{"formula": "hydrogenated amorphous silicon nitride (SiN:H) with 20% H (modelled as Si44N62H26)", "case": "reaction Si-H + HF → Si-F + H2 of one molecule with one Si-H bond, at one 1.49 Å bond picked for a low product, with the attacked Si bonded to 1 H and 3 N, and the leaving H to 1 Si", "xc": "transition-state theory on r2SCAN+rVV10", "remark": "not checked against measurements; the glass is a bond-switching model; no tunnelling or back reaction", "log10 of the prefactor in s⁻¹ (including the zero-point term, 900 °C)": 13.7}
{"formula": "organosilicate glass (SiCOH) with two methyl groups to three Si (modelled as Si27C18O45H54)", "case": "reaction Si-O + HBr → Si-Br + H-O of one molecule with one Si-O bond, at one 1.62 Å bond picked as typical, with the attacked Si bonded to 3 O and 1 C, and the leaving O to 2 Si at an angle of 150° to the bond", "xc": "transition-state theory on r2SCAN+rVV10", "remark": "not checked against measurements; the glass is a bond-switching model; rough, as the saddle's unstable mode wasn't resolved; no tunnelling or back reaction", "log10 of the prefactor in s⁻¹ (including the zero-point term, 25 °C)": 10.2, "log10 of the rate constant in s⁻¹ (once the molecule is beside the bond, 400 °C)": -0.9, "log10 of the rate per bond in s⁻¹ (in equilibrium with the gas at 1 bar, 400 °C)": -6.1, "log10 of the prefactor in s⁻¹ (including the zero-point term, 400 °C)": 10.9, "log10 of the rate constant in s⁻¹ (once the molecule is beside the bond, 900 °C)": 4.3, "log10 of the rate per bond in s⁻¹ (in equilibrium with the gas at 1 bar, 900 °C)": -1.3}
{"formula": "hydrogenated a-SiCN containing 39 atom % H (Si36N22C28H54 supercell)", "case": "reaction Si-N + NH3 → Si-NH2 + H-N of one molecule with one Si-N bond, attack at Si bearing 2 N and 2 C, one 1.72 Å bond chosen as representative, leaving N attached to 3 Si with its other bonds 113° and 121° from it", "xc": "transition-state theory on r2SCAN+rVV10", "remark": "not checked against measurements; the glass is a bond-switching model; the attacked bond doesn't fully break; a higher saddle may lie on the way; no tunnelling or back reaction", "log10 of the prefactor in s⁻¹ (including the zero-point term, 900 °C)": 9.9}
{"formula": "borophosphosilicate glass with a 3:2:14 molar ratio of boron to phosphorus to silicon (model composition Si28B6P4O75)", "case": "reaction B-O + HF → B-F + H-O of one molecule with one B-O bond, B–O scission at a site chosen as representative, 1.36 Å bond, target B bound to 3 O, leaving-group O shared by 1 B and 1 Si with a bridging angle of 124°", "xc": "transition-state theory on r2SCAN+rVV10", "remark": "not checked against measurements; the glass is a bond-switching model; the attacked bond doesn't fully break; no tunnelling or back reaction", "log10 of the prefactor in s⁻¹ (including the zero-point term, 900 °C)": 12.1}
{"formula": "non-crystalline SiOCN with 11 atom % H (represented by Si40O40N18C10H14)", "case": "reaction Si-O + H2O → Si-OH + H-O of one molecule with one Si-O bond, at a representative 1.66 Å Si–O bond, attacked Si coordinated by 2 O, 1 N and 1 C, leaving O by 2 Si, Si–O–Si angle 120°", "xc": "transition-state theory on r2SCAN+rVV10", "remark": "not checked against measurements; the glass is a bond-switching model; the attacked bond doesn't fully break; no tunnelling or back reaction", "log10 of the prefactor in s⁻¹ (including the zero-point term, 25 °C)": 13.1, "log10 of the rate constant in s⁻¹ (once the molecule is beside the bond, 400 °C)": -2.8, "log10 of the rate per bond in s⁻¹ (in equilibrium with the gas at 1 bar, 400 °C)": -6.4, "log10 of the prefactor in s⁻¹ (including the zero-point term, 400 °C)": 12.2, "log10 of the rate constant in s⁻¹ (once the molecule is beside the bond, 900 °C)": 3.3, "log10 of the rate per bond in s⁻¹ (in equilibrium with the gas at 1 bar, 900 °C)": -1.5}
{"formula": "FSG (SiOF) with 7 at.% F (modeled as Si36F8O68)", "case": "reaction Si-F + HBr → Si-Br + HF of one molecule with one Si-F bond, one site selected as typical, initial bond length 1.57 Å, attacked Si linked to 1 F and 3 O, leaving-group F to 1 Si", "xc": "transition-state theory on r2SCAN+rVV10", "remark": "not checked against measurements; the glass is a bond-switching model; no tunnelling or back reaction", "log10 of the prefactor in s⁻¹ (including the zero-point term, 25 °C)": 12.4, "log10 of the rate constant in s⁻¹ (once the molecule is beside the bond, 400 °C)": -3.5, "log10 of the rate per bond in s⁻¹ (in equilibrium with the gas at 1 bar, 400 °C)": -7.0, "log10 of the prefactor in s⁻¹ (including the zero-point term, 400 °C)": 11.8, "log10 of the rate constant in s⁻¹ (once the molecule is beside the bond, 900 °C)": 2.9, "log10 of the rate per bond in s⁻¹ (in equilibrium with the gas at 1 bar, 900 °C)": -1.7}
{"formula": "Si32C16O48H32 supercell representing OSG (SiCOH) with one CH2 bridge per three oxygen bridges", "case": "reaction Si-C + NH3 → Si-NH2 + H-C of one molecule with one Si-C bond, scissile bond of 1.88 Å chosen to give a low-energy transition structure, attacked Si center bearing 1 O and 3 C, departing C bearing 2 H and 2 Si, angled 103°, 112° and 120° from that bond", "xc": "transition-state theory on r2SCAN+rVV10", "remark": "not checked against measurements; the glass is a bond-switching model; no tunnelling or back reaction", "log10 of the prefactor in s⁻¹ (including the zero-point term, 900 °C)": 13.5}
{"formula": "Si-rich hydrogenated amorphous silicon nitride (a-SiN:H, 13 at.% H, Si52N56H16 supercell)", "case": "reaction Si-H + H2O → Si-OH + H2 of one molecule with one Si-H bond, at one 1.49 Å bond picked for a low transition state and for a low product, with the attacked Si bonded to 2 H and 2 N, and the leaving H to 1 Si", "xc": "transition-state theory on r2SCAN+rVV10", "remark": "not checked against measurements; the glass is a bond-switching model; no tunnelling or back reaction", "log10 of the prefactor in s⁻¹ (including the zero-point term, 900 °C)": 12.7}
{"formula": "borosilicate glass with four B to 15 Si (modelled as Si30B8O72)", "case": "reaction B-O + HF → B-F + H-O of one molecule with one B-O bond, at one 1.36 Å bond picked as typical, with the attacked B bonded to 3 O, and the leaving O to 1 B and 1 Si at an angle of 143° to the bond", "xc": "transition-state theory on r2SCAN+rVV10", "remark": "not checked against measurements; the glass is a bond-switching model; no tunnelling or back reaction", "log10 of the prefactor in s⁻¹ (including the zero-point term, 25 °C)": 13.3, "log10 of the rate constant in s⁻¹ (once the molecule is beside the bond, 400 °C)": 4.4, "log10 of the rate per bond in s⁻¹ (in equilibrium with the gas at 1 bar, 400 °C)": 0.7, "log10 of the prefactor in s⁻¹ (including the zero-point term, 400 °C)": 12.4, "log10 of the rate constant in s⁻¹ (once the molecule is beside the bond, 900 °C)": 7.5, "log10 of the rate per bond in s⁻¹ (in equilibrium with the gas at 1 bar, 900 °C)": 2.8}
{"formula": "non-crystalline SiBCN with 8 atom % H (represented by Si28B24N54C8H10)", "case": "reaction Si-C + H2 → Si-H + H-C of one molecule with one Si-C bond, site selected as typical, Si–C distance 1.9 Å, first shell of 3 N and 1 C for the attacked Si, 2 B and 2 Si for the leaving C, Si–C–neighbor angles 99°, 107°, 119°", "xc": "transition-state theory on r2SCAN+rVV10", "remark": "not checked against measurements; the glass is a bond-switching model; other bonds change too; no tunnelling or back reaction", "log10 of the prefactor in s⁻¹ (including the zero-point term, 25 °C)": 9.6, "log10 of the prefactor in s⁻¹ (including the zero-point term, 400 °C)": 10.0, "log10 of the prefactor in s⁻¹ (including the zero-point term, 900 °C)": 9.9}
{"formula": "amorphous Hf2Si2O5N2", "case": "reaction Hf-O + H2O → Hf-OH + H-O of one molecule with one Hf-O bond, at one 1.89 Å bond picked as typical, with the attacked Hf bonded to 3 O and 2 N, and the leaving O to 1 Si and 1 Hf at an angle of 157° to the bond", "xc": "transition-state theory on r2SCAN+rVV10", "remark": "not checked against measurements; a learned potential made the glass; the attacked bond doesn't fully break; no tunnelling or back reaction", "log10 of the prefactor in s⁻¹ (including the zero-point term, 25 °C)": 12.8, "log10 of the prefactor in s⁻¹ (including the zero-point term, 400 °C)": 12.5, "log10 of the prefactor in s⁻¹ (including the zero-point term, 900 °C)": 12.4}
{"formula": "amorphous SiO2 with one OH group to six Si (modelled as Si36O75H6)", "case": "reaction Si-O + H2O → Si-OH + H-O of one molecule with one Si-O bond, at one 1.63 Å bond picked for a low transition state, with the attacked Si bonded to 4 O, and the leaving O to 2 Si at an angle of 138° to the bond", "xc": "transition-state theory on r2SCAN+rVV10", "remark": "not checked against measurements; the glass is a bond-switching model; no tunnelling or back reaction", "log10 of the prefactor in s⁻¹ (including the zero-point term, 25 °C)": 12.9, "log10 of the rate constant in s⁻¹ (once the molecule is beside the bond, 400 °C)": 6.4, "log10 of the rate per bond in s⁻¹ (in equilibrium with the gas at 1 bar, 400 °C)": 2.7, "log10 of the prefactor in s⁻¹ (including the zero-point term, 400 °C)": 12.0, "log10 of the rate constant in s⁻¹ (once the molecule is beside the bond, 900 °C)": 8.5, "log10 of the rate per bond in s⁻¹ (in equilibrium with the gas at 1 bar, 900 °C)": 3.8}
{"formula": "carbon-doped oxide (SiCOH) with one CH3 for every three Si (amorphous Si30C10O55H30 model)", "case": "reaction Si-CH3 + HCl → Si-Cl + CH4 of one molecule with one Si-CH3 bond, at one 1.84 Å Si–C linkage selected for a low-energy final state, target Si bonded to 3 O and 1 C, leaving C to 3 H and 1 Si, with Si–C–X angles of 111°, 111° and 111°", "xc": "transition-state theory on r2SCAN+rVV10", "remark": "not checked against measurements; the glass is a bond-switching model; no tunnelling or back reaction", "log10 of the prefactor in s⁻¹ (including the zero-point term, 25 °C)": 11.8, "log10 of the rate constant in s⁻¹ (once the molecule is beside the bond, 400 °C)": -4.7, "log10 of the rate per bond in s⁻¹ (in equilibrium with the gas at 1 bar, 400 °C)": -8.4, "log10 of the prefactor in s⁻¹ (including the zero-point term, 400 °C)": 11.7, "log10 of the rate constant in s⁻¹ (once the molecule is beside the bond, 900 °C)": 2.2, "log10 of the rate per bond in s⁻¹ (in equilibrium with the gas at 1 bar, 900 °C)": -2.4}
{"formula": "glassy Si2N2O", "case": "reaction Si-N + HF → Si-F + H-N of one molecule with one Si-N bond, at one Si–N bond (1.73 Å) chosen for its low-lying transition state, where the attacked Si has 3 O and 1 N neighbors and the leaving N has 3 Si, at 116° and 123° to the bond", "xc": "transition-state theory on r2SCAN+rVV10", "remark": "not checked against measurements; a learned potential made the glass; other bonds change too; the highest of 2 saddles; the attacked bond doesn't fully break; no tunnelling or back reaction", "log10 of the prefactor in s⁻¹ (including the zero-point term, 25 °C)": 13.7, "log10 of the rate constant in s⁻¹ (once the molecule is beside the bond, 400 °C)": 10.5, "log10 of the rate per bond in s⁻¹ (in equilibrium with the gas at 1 bar, 400 °C)": 5.4, "log10 of the prefactor in s⁻¹ (including the zero-point term, 400 °C)": 12.9, "log10 of the rate constant in s⁻¹ (once the molecule is beside the bond, 900 °C)": 11.3, "log10 of the rate per bond in s⁻¹ (in equilibrium with the gas at 1 bar, 900 °C)": 5.4}
{"formula": "organosilicate glass (SiCOH) with one methyl group to each Si (modelled as Si22C22O33H66)", "case": "reaction Si-O + H2 → Si-H + H-O of one molecule with one Si-O bond, at one 1.63 Å bond picked as typical, with the attacked Si bonded to 3 O and 1 C, and the leaving O to 2 Si at an angle of 148° to the bond", "xc": "transition-state theory on r2SCAN+rVV10", "remark": "not checked against measurements; the glass is a bond-switching model; no tunnelling or back reaction", "log10 of the prefactor in s⁻¹ (including the zero-point term, 900 °C)": 10.6}
{"formula": "glassy As2Se3", "case": "reaction As-As + H2O → As-OH + H-As of one molecule with one As-As bond, at one 2.57 Å bond picked for a low transition state and for a low product, with the attacked As bonded to 2 Se and 1 As, and the leaving As to 2 Se and 1 As at angles of 97° and 98° to the bond", "xc": "transition-state theory on r2SCAN+rVV10", "remark": "not checked against measurements; a learned potential made the glass; a higher saddle may lie on the way; no tunnelling or back reaction", "log10 of the prefactor in s⁻¹ (including the zero-point term, 25 °C)": 14.0, "log10 of the rate constant in s⁻¹ (once the molecule is beside the bond, 400 °C)": 3.5, "log10 of the rate per bond in s⁻¹ (in equilibrium with the gas at 1 bar, 400 °C)": -1.0, "log10 of the prefactor in s⁻¹ (including the zero-point term, 400 °C)": 12.7, "log10 of the rate constant in s⁻¹ (once the molecule is beside the bond, 900 °C)": 7.0, "log10 of the rate per bond in s⁻¹ (in equilibrium with the gas at 1 bar, 900 °C)": 1.8}